First-principles data

a freestanding HfO2 membrane with (111) faces and 5 cation layers, derived from the monoclinic P21/c polymorph (biaxial strain ε = +3%, bare surfaces) was studied in r2SCAN+rVV10 (remark: not checked against measurements), where its in-plane stress along the cell's 7.48 Å edge (of the equally strained bulk crystal, positive if tensile) equals 11.16 GPa, its in-plane stress perpendicular to the cell's 7.48 Å edge (of the equally strained bulk crystal, positive if tensile) equals 7.90 GPa, its in-plane shear stress magnitude along the cell's 7.48 Å edge (of the equally strained bulk crystal) equals 1.04 GPa, its surface stress along the cell's 7.48 Å edge (positive if tensile) equals 3.58 N/m, its surface stress perpendicular to the cell's 7.48 Å edge (positive if tensile) equals 1.92 N/m and its magnitude of the shear surface stress along the cell's 7.48 Å edge equals 0.55 N/m. Within r2SCAN+rVV10//PBE0-D3(BJ), the gas-phase reaction cyclo[CH(SiH3)CHCHCHCH] → CpH + SiH2 (remark: the same calculation in ωB97M-V missed its lab check on main-group barriers; the saddle lies below the separated products) is found to have an activation enthalpy at 298 K (one step) of 263.0 kJ/mol. Within RPBE + harmonic transition-state theory on rescaled r2SCAN geometries and vibrations, migration of the S interstitial in TiSi2 (space group No. 70) (in its equilibrium configuration S kicks out a host Si and occupies its site, along the fastest diffusion direction [001] (a shortest, c longest), H2S and H2 partial pressures of 1 bar each, assuming a dilute solution and no compound formation) (remark: not checked against measurements) is found to have a log10 of the permeability in atoms/(m s) (100 °C) of -32.1, a log10 of the permeability in atoms/(m s) (400 °C) of -8.9 and a log10 of the permeability in atoms/(m s) (800 °C) of 2.0. When Si (Fd-3m) is measured, the defect level above the valence band is 0.26 eV (for Tl, acceptor, thermal activation energy). A substitutional Tl atom in diamond cubic Si (overall spin moment 1 μB when the defect charge is 0, 0 μB when it is -1) was studied in HSE06, where its transition level above valence band (0/-1) equals 0.19 eV and its transition level below conduction band (0/-1) equals 0.95 eV. substitutional La on the Ta site in amorphous Ta36Si14N50 (mean value over the sites sampled) was studied in r2SCAN (remark: a learned potential made the glass), where its Bader charge of La equals 1.66 e, its Bader volume of La equals 17.9 Å³, its magnetic moment of La equals 0.0 μB and its distance from La to its nearest atom equals 2.33 Å. Within PBEsol on HSE06 geometries, interstitial F adjacent to interstitial H in quartz (SiO2) (space group No. 154) (charge -1, spin 1/2, about C1 symmetry, nucleus: H with 1 Si at 2.18 Å and 3 O at 2.29 to 2.43 Å, part of the defect and with the most spin) (remark: this charge is never the stable one) is found to have an isotropic ¹H hyperfine coupling a of 1288 MHz, an axial ¹H hyperfine coupling b (A∥ = a + 2b) of 3.16 MHz and a net spin on the atom (in its Voronoi cell) of 0.769 electrons. Within LC-ωPBE-D3(BJ)/SMD//B3LYP-D4, HF2⁻ attack on a VO(OH)2-OVO(OH)2 cluster representing V2O5 with V–O bond rupture in aqueous medium (pathway other than the lowest located, new ligand first coordinates at the metal center, 3 additional waters treated explicitly, 1 molar etchant) (remark: this method missed its lab check; the metal has fewer neighbors than in many solids, so may react far more easily than its film; the metal may hold too few waters; ωB97M-V's barriers on metals are below measured ones; forms with a further bridge, which can be much lower, were left out) is found to have a Gibbs energy barrier at 25 °C (largest rise from the reactants or any minimum reached first) of 47.8 kJ/mol. Within HSE06, substitutional Al on the Zn site adjacent to the Zn vacancy in B4 ZnO (charge +1, spin 1, about Cs symmetry, nucleus: Zn with 4 O at 1.94 to 2.00 Å, 2.0 Å from the atom with the most spin, mean of 2 alike, the lower in isotropic coupling's size of 2 such) (remark: the isotropic part lacks core polarization) is found to have an isotropic ⁶⁷Zn hyperfine coupling a of -9.32 MHz and an axial ⁶⁷Zn hyperfine coupling b (A∥ = a + 2b) of -0.88 MHz. an isolated neutral P–Ta atom pair (head-on impact, CM-frame energies, lowest electronic state obtained) was studied in scalar-relativistic MP2 (remark: not checked against measurements; lacks spin-orbit coupling, which matters here; less sure, as one determinant describes the pair poorly), where its distance of closest approach (at 100 eV) equals 1.040 Å. Substitutional Si on the As site in CuAu-ordered Ga0.5Al0.5As (ordered compound, μi set to the pure elements) was studied in HSE06 (remark: not checked against measurements), where its formation energy with Fermi level in mid gap equals 1.58 eV, its most stable charge with Fermi level in mid gap equals -1 e, its formation energy with Fermi level at valence band top (charge 0) equals 2.31 eV and its formation energy with Fermi level at valence band top (charge -1) equals 2.50 eV. Within rev-vdW-DF2 on r2SCAN+rVV10 geometries, single Ir atom on free-standing ML 1T-TiS2 with a top-bottom S vacancy pair at the shortest possible separation (remark: not checked against measurements; the empty opening is metastable; assumes that the spin changes freely) is found to have a barrier to pass through the sheet from where it lands of 0.90 eV and a barrier to pass through the sheet from its deepest site of 1.03 eV. the reaction AlH3Cl* → AlH2Cl* + H* on Ru(0001) was studied in r2SCAN+rVV10//rev-vdW-DF2 (remark: the same calculation in rev-vdW-DF2 missed its lab check), where its activation barrier from the adsorbed reactant equals 0.09 eV.